compound & symmetry & experiment & theory & remark & ΔHf [eV atom⁻¹] \\
\hline
CuRhIn4 & #97 & - & MACE-MPA-0 (machine-learned potential) & - & -0.2 \\
AuNaP2 & #8 & - & r2SCAN & doubtful: it relaxed to a cell whose proportions differ from the given one's by over 8% & -0.3 \\
ordered Hg0.25Zn0.75S & #215 & - & r2SCAN & - & -0.8 \\
Cd3ZnS4 & R3m & - & rMS-RPBEl & doubtful: it includes the strain energy of another functional's geometry & -0.6 \\
ordered PbCdS0.5Se1.5 & #6 & - & PET-MAD-S 1.6 (machine-learned potential) & - & -0.7 \\
ordered Ca3Mg0.5Cd1.5In0.5Ga0.5 & #107 & - & LDA & - & -0.4 \\
Ca3Zn3BiP2H3 & R3 & - & WC & doubtful: it includes the strain energy of another functional's geometry & -0.6 \\
TiCu3 & P4/mmm & - & vdW-DF-cx & doubtful: it includes the strain energy of another functional's geometry & 0.1 \\
ZrV2S5Te & #156 & - & r²SCAN+rVV10 & - & -1.1 \\
TiNb2Fe2Pd & I4mm & - & MS2 & doubtful: it includes the strain energy of another functional's geometry & -0.3 \\
NiPdGeSi & #31 & - & HSE06 & doubtful: it includes the strain energy of another functional's geometry & -0.5 \\
Ca2SbI & R-3m & - & LDA & - & -1.5 \\
Sc3MoRu4 & P4/mmm & - & LAK & - & -0.5 \\
Nb3V3AlSn & R3 & - & PET-OMAD-S (machine-learned potential) & - & -0.1 \\
InAsO4 & #63 & InAsO4 (phase not stated): formation enthalpy = -233.8 kcal/mol (298 K) & HSE06 & - & -1.5 \\
ordered PbSe0.75Te0.25 & #44 & - & PBEsol & - & -0.4 \\